Computed values

[r2SCAN with half a core hole] amorphous multicomponent oxide with In, Ga and Zn cations in a mole ratio of 4:2:3, O atom (neighbours Ga at 1.83 Å (which has 4 O), In at 2.19 Å (6 O), In at 2.24 Å (6 O), Zn at 2.33 Å (5 O)), quenched structure 3, no defects, broadening of 1 eV, energy axis shifted so the ZnO peak matches experiment (remark: such values missed their lab check; a learned potential made the glass): O K-edge absorption onset at a cross section of 0.25 Mb = 532.14 eV, normalized first moment of the O K-edge XAS spectrum over 528–548 eV = 538.44 eV, oxygen K-edge absorption peak energy (1st of 2 peaks) = 534.3 eV, O K-edge absorption peak energy (2nd of 2 peaks) = 538.4 eV
[r2SCAN with half a core hole] amorphous phase of InGaZnO₄ (3 K/ps quench), O atom (neighbours Ga at 1.82 Å (which has 4 O), Ga at 1.89 Å (4 O), In at 2.24 Å (6 O); 1.53 Å from the defect) at an O vacancy (charge +2; the missing O was bonded to 2 Ga and 1 Zn; nearest metals Ga at 1.9 Å, Ga at 2.0 Å, Zn at 2.7 Å, Zn at 2.8 Å and Zn at 3.2 Å), 1 eV broadening, energies calibrated against the measured ZnO peak (remark: such values missed their lab check; a learned potential made the glass): O K-edge absorption onset at a cross section of 0.25 Mb = 532.42 eV, normalized first moment of the O K-edge XAS spectrum over 528–548 eV = 538.93 eV, oxygen K-edge absorption peak energy (1st of 4 peaks) = 534.6 eV, O K-edge absorption peak energy (2nd of 4 peaks) = 537.0 eV, O K-edge XAS peak energy E_peak (3rd of 4) = 539.4 eV, photon energy of the 4th of 4 absorption maxima at the oxygen K edge = 547.3 eV
[r2SCAN with a full core hole] a-InGaO (In:Ga = 3:1), O atom (neighbours In at 2.11 Å (which has 5 O), In at 2.12 Å (6 O), In at 2.21 Å (6 O), In at 2.45 Å (6 O)), quenched structure 2, no defects, broadening of 1 eV, energy axis shifted so the ZnO peak matches experiment (remark: such values missed their lab check; a learned potential made the glass): O K-edge absorption onset at a cross section of 0.25 Mb = 531.44 eV, normalized first moment of the O K-edge XAS spectrum over 528–548 eV = 538.15 eV, oxygen K-edge absorption peak energy (1st of 2 peaks) = 533.2 eV, O K-edge absorption peak energy (2nd of 2 peaks) = 539.2 eV
[r2SCAN with half a core hole] amorphous multicomponent oxide with In, Ga and Zn cations in a mole ratio of 2:1:2, O atom (neighbours In at 2.09 Å (which has 5 O), In at 2.15 Å (6 O), In at 2.24 Å (6 O)), quenched structure 3, no defects, broadening of 1 eV, energy axis shifted so the ZnO peak matches experiment (remark: such values missed their lab check; a learned potential made the glass): O K-edge absorption onset at a cross section of 0.25 Mb = 530.84 eV, normalized first moment of the O K-edge XAS spectrum over 528–548 eV = 538.05 eV, oxygen K-edge absorption peak energy (1st of 2 peaks) = 533.2 eV, O K-edge absorption peak energy (2nd of 2 peaks) = 536.9 eV
[LAK with a full core hole on r2SCAN geometries] amorphous multicomponent oxide with In, Ga and Zn cations in a mole ratio of 3:1:2, O atom (neighbours In at 2.03 Å (which has 5 O), In at 2.05 Å (6 O), In at 2.08 Å (6 O)), quenched structure 3, no defects, broadening of 1 eV, energy axis shifted so the ZnO peak matches experiment (remark: such values missed their lab check; a learned potential made the glass): O K-edge absorption onset at a cross section of 0.25 Mb = 531.72 eV, normalized first moment of the O K-edge XAS spectrum over 528–548 eV = 538.40 eV, oxygen K-edge absorption peak energy (1st of 3 peaks) = 533.7 eV, O K-edge absorption peak energy (2nd of 3 peaks) = 539.0 eV, O K-edge XAS peak energy E_peak (3rd of 3) = 544.8 eV
[r2SCAN with half a core hole] a-InGaO (In:Ga = 1:1), O atom (neighbours Ga at 1.87 Å (which has 4 O), In at 2.04 Å (4 O), In at 2.20 Å (4 O); 2.53 Å from the defect) at an O vacancy (charge 0; the missing O was bonded to 3 In; nearest metals In at 1.8 Å, In at 2.0 Å, In at 2.0 Å, Ga at 3.2 Å and In at 3.6 Å), 1 eV broadening, energies calibrated against the measured ZnO peak (remark: such values missed their lab check; a learned potential made the glass): O K-edge absorption onset at a cross section of 0.25 Mb = 531.01 eV, normalized first moment of the O K-edge XAS spectrum over 528–548 eV = 538.74 eV, oxygen K-edge absorption peak energy (1st of 3 peaks) = 533.7 eV, O K-edge absorption peak energy (2nd of 3 peaks) = 536.1 eV, O K-edge XAS peak energy E_peak (3rd of 3) = 540.1 eV
[LAK with a full core hole on r2SCAN geometries] amorphous In-Ga-Zn oxide (In:Ga:Zn = 10:1:1), O atom (neighbours In at 2.03 Å (which has 4 O), In at 2.15 Å (5 O), In at 2.36 Å (6 O); 1.37 Å from the defect) at an O vacancy (charge +2; the missing O was bonded to 3 In; nearest metals In at 2.1 Å, In at 2.3 Å, In at 2.5 Å, In at 2.9 Å and In at 3.4 Å), 1 eV broadening, energy scale calibrated to ZnO's measured peak (remark: such values missed their lab check; a learned potential made the glass): O K-edge absorption onset at a cross section of 0.25 Mb = 530.56 eV, normalized first moment of the O K-edge XAS spectrum over 528–548 eV = 538.06 eV, oxygen K-edge absorption peak energy (1st of 3 peaks) = 532.6 eV, O K-edge absorption peak energy (2nd of 3 peaks) = 536.3 eV, O K-edge XAS peak energy E_peak (3rd of 3) = 546.4 eV
[r2SCAN with a full core hole] amorphous multicomponent oxide with In, Ga and Zn cations in a mole ratio of 2:1:1, O atom (neighbours Ga at 1.84 Å (which has 4 O), Zn at 1.94 Å (4 O), In at 2.03 Å (6 O)), quenched structure 3, no defects, broadening of 1 eV, energy axis shifted so the ZnO peak matches experiment (remark: such values missed their lab check; a learned potential made the glass): O K-edge absorption onset at a cross section of 0.25 Mb = 532.09 eV, normalized first moment of the O K-edge XAS spectrum over 528–548 eV = 538.75 eV, oxygen K-edge absorption peak energy (1st of 2 peaks) = 534.4 eV, O K-edge absorption peak energy (2nd of 2 peaks) = 538.3 eV
[r2SCAN with a full core hole] amorphous multicomponent oxide with In, Ga and Zn cations in a mole ratio of 3:1:1, O atom (neighbours Zn at 1.92 Å (which has 4 O), Zn at 1.97 Å (5 O), Zn at 1.98 Å (5 O), In at 2.13 Å (6 O)), quenched sample #3, defects: none, rearranged to lower energy, broadening: 1 eV, energy calibration: measured ZnO peak (remark: such values missed their lab check; a learned potential made the glass): O K-edge absorption onset at a cross section of 0.25 Mb = 532.38 eV, normalized first moment of the O K-edge XAS spectrum over 528–548 eV = 538.61 eV, oxygen K-edge absorption peak energy (1st of 2 peaks) = 535.3 eV, O K-edge absorption peak energy (2nd of 2 peaks) = 539.3 eV
[LAK with a full core hole on r2SCAN geometries] amorphous In-Ga-Zn oxide (In:Ga:Zn = 5:1:6), O atom (of a hydroxyl; neighbours In at 2.14 Å (which has 5 O), In at 2.20 Å (6 O), Zn at 2.47 Å (5 O); H at 0.994 Å; 0.99 Å from the defect) at interstitial H (charge +1; as a hydroxyl; nearest metals In at 2.5 Å, In at 2.7 Å, In at 2.7 Å, Zn at 2.8 Å and Zn at 3.0 Å), 1 eV broadening, energy scale calibrated to ZnO's measured peak (remark: such values missed their lab check; a learned potential made the glass): O K-edge absorption onset at a cross section of 0.25 Mb = 532.85 eV, normalized first moment of the O K-edge XAS spectrum over 528–548 eV = 539.42 eV, oxygen K-edge absorption peak energy (1st of 4 peaks) = 534.3 eV, O K-edge absorption peak energy (2nd of 4 peaks) = 536.3 eV, O K-edge XAS peak energy E_peak (3rd of 4) = 538.6 eV, photon energy of the 4th of 4 absorption maxima at the oxygen K edge = 540.4 eV
[r2SCAN with half a core hole] amorphous multicomponent oxide with In, Ga and Zn cations in a mole ratio of 4:1:1, O atom (neighbours Ga at 1.90 Å (which has 5 O), In at 2.12 Å (6 O), In at 2.22 Å (6 O), Zn at 2.27 Å (5 O)), quenched sample #4, defects: none, rearranged to lower energy, broadening: 1 eV, energy calibration: measured ZnO peak (remark: such values missed their lab check; a learned potential made the glass): O K-edge absorption onset at a cross section of 0.25 Mb = 531.83 eV, normalized first moment of the O K-edge XAS spectrum over 528–548 eV = 538.53 eV, oxygen K-edge absorption peak energy (1st of 2 peaks) = 534.5 eV, O K-edge absorption peak energy (2nd of 2 peaks) = 539.5 eV
[LAK with a full core hole on r2SCAN geometries] amorphous multicomponent oxide with In, Ga and Zn cations in a mole ratio of 1:3:6, O atom (neighbours Ga at 1.87 Å (which has 4 O), Zn at 1.94 Å (4 O), In at 2.12 Å (5 O)), quenched structure 1, no defects, broadening of 1 eV, energy axis shifted so the ZnO peak matches experiment (remark: such values missed their lab check; a learned potential made the glass): O K-edge absorption onset at a cross section of 0.25 Mb = 531.50 eV, normalized first moment of the O K-edge XAS spectrum over 528–548 eV = 538.73 eV, oxygen K-edge absorption peak energy (1st of 3 peaks) = 533.7 eV, O K-edge absorption peak energy (2nd of 3 peaks) = 538.9 eV, O K-edge XAS peak energy E_peak (3rd of 3) = 543.9 eV
[r2SCAN with a full core hole] amorphous multicomponent oxide with In, Ga and Zn cations in a mole ratio of 1:1:2, O atom (neighbours Zn at 1.97 Å (which has 4 O), Zn at 2.01 Å (3 O), Zn at 2.03 Å (4 O), In at 2.17 Å (6 O); 3.1 Å from the defect) at an O vacancy (charge 0; the missing O was bonded to 1 Ga and 2 Zn; nearest metals Ga at 1.5 Å, Zn at 1.6 Å, Zn at 2.0 Å, Zn at 3.5 Å and Zn at 3.6 Å), 1 eV broadening, energies calibrated against the measured ZnO peak (remark: such values missed their lab check; a learned potential made the glass): O K-edge absorption onset at a cross section of 0.25 Mb = 531.90 eV, normalized first moment of the O K-edge XAS spectrum over 528–548 eV = 538.48 eV, oxygen K-edge absorption peak energy (1st of 4 peaks) = 534.2 eV, O K-edge absorption peak energy (2nd of 4 peaks) = 538.5 eV, O K-edge XAS peak energy E_peak (3rd of 4) = 542.0 eV, photon energy of the 4th of 4 absorption maxima at the oxygen K edge = 546.6 eV
[r2SCAN with half a core hole] glassy Ga₂O₃, O atom (neighbours Ga at 1.90 Å (which has 4 O), Ga at 2.00 Å (4 O), Ga at 2.12 Å (4 O), Ga at 2.14 Å (5 O); 2.28 Å from the defect) at an O vacancy (charge 0; the missing O was bonded to 3 Ga; nearest metals Ga at 1.5 Å, Ga at 1.7 Å, Ga at 2.0 Å, Ga at 2.8 Å and Ga at 3.1 Å), 1 eV broadening, energies calibrated against the measured ZnO peak (remark: such values missed their lab check; a learned potential made the glass): O K-edge absorption onset at a cross section of 0.25 Mb = 532.46 eV, normalized first moment of the O K-edge XAS spectrum over 528–548 eV = 538.72 eV, oxygen K-edge absorption peak energy (1st of 3 peaks) = 534.8 eV, O K-edge absorption peak energy (2nd of 3 peaks) = 537.3 eV, O K-edge XAS peak energy E_peak (3rd of 3) = 541.0 eV
[r2SCAN with half a core hole] amorphous multicomponent oxide with In, Ga and Zn cations in a mole ratio of 5:1:3, O atom (of a hydroxyl; neighbours Zn at 2.01 Å (which has 4 O), In at 2.17 Å (5 O), In at 2.30 Å (6 O); H at 1.002 Å; 1.0 Å from the defect) at interstitial H (charge +1; as a hydroxyl; nearest metals Zn at 2.2 Å, Ga at 2.5 Å, In at 2.7 Å, In at 2.7 Å and In at 2.7 Å), 1 eV broadening, energies calibrated against the measured ZnO peak (remark: such values missed their lab check; a learned potential made the glass; the structure isn't a minimum in HSE06): O K-edge absorption onset at a cross section of 0.25 Mb = 532.97 eV, normalized first moment of the O K-edge XAS spectrum over 528–548 eV = 540.16 eV, oxygen K-edge absorption peak energy (1st of 2 peaks) = 536.1 eV, O K-edge absorption peak energy (2nd of 2 peaks) = 541.6 eV
[r2SCAN with half a core hole] amorphous multicomponent oxide with In, Ga and Zn cations in a mole ratio of 1:1:4, mean spectrum of 32 random O atoms, free of defects, 1 eV spectral broadening, measured ZnO peak used as the energy calibration standard (remark: such values missed their lab check; a learned potential made the glass): O K-edge absorption onset at a cross section of 0.25 Mb = 531.89 eV, normalized first moment of the O K-edge XAS spectrum over 528–548 eV = 538.81 eV, E_peak of the O K-edge absorption (single peak) = 537.0 eV
[r2SCAN with half a core hole] amorphous multicomponent oxide with In, Ga and Zn cations in a mole ratio of 1:3:2, O atom (neighbours Ga at 1.91 Å (which has 5 O), Zn at 1.94 Å (4 O), In at 2.02 Å (5 O)), quenched structure 1, no defects, broadening of 1 eV, energy axis shifted so the ZnO peak matches experiment (remark: such values missed their lab check; a learned potential made the glass): O K-edge absorption onset at a cross section of 0.25 Mb = 531.02 eV, normalized first moment of the O K-edge XAS spectrum over 528–548 eV = 539.03 eV, oxygen K-edge absorption peak energy (1st of 2 peaks) = 534.9 eV, O K-edge absorption peak energy (2nd of 2 peaks) = 540.2 eV
[r2SCAN with a full core hole] amorphous In-Zn oxide (In:Zn = 1:3), O atom (neighbours Zn at 1.84 Å (which has 3 O), Zn at 1.92 Å (4 O), Zn at 2.01 Å (4 O), Zn at 2.12 Å (5 O); 2.83 Å from the defect) at an O vacancy (charge +2; the missing O was bonded to 2 In and 1 Zn; nearest metals In at 2.3 Å, Zn at 2.3 Å, In at 2.7 Å, Zn at 2.8 Å and Zn at 2.9 Å), 1 eV broadening, energy scale calibrated to ZnO's measured peak (remark: such values missed their lab check; a learned potential made the glass): O K-edge absorption onset at a cross section of 0.25 Mb = 531.68 eV, normalized first moment of the O K-edge XAS spectrum over 528–548 eV = 538.67 eV, oxygen K-edge absorption peak energy (1st of 4 peaks) = 534.7 eV, O K-edge absorption peak energy (2nd of 4 peaks) = 537.0 eV, O K-edge XAS peak energy E_peak (3rd of 4) = 538.7 eV, photon energy of the 4th of 4 absorption maxima at the oxygen K edge = 541.8 eV
[LAK with a full core hole on r2SCAN geometries] a-InZnO (In:Zn = 1:1), O atom (neighbours In at 2.11 Å (which has 5 O), In at 2.30 Å (6 O), In at 2.31 Å (6 O), Zn at 2.45 Å (5 O)), quenched structure 2, no defects, broadening of 1 eV, energy axis shifted so the ZnO peak matches experiment (remark: such values missed their lab check; a learned potential made the glass): O K-edge absorption onset at a cross section of 0.25 Mb = 530.72 eV, normalized first moment of the O K-edge XAS spectrum over 528–548 eV = 537.58 eV, oxygen K-edge absorption peak energy (1st of 2 peaks) = 533.3 eV, O K-edge absorption peak energy (2nd of 2 peaks) = 537.3 eV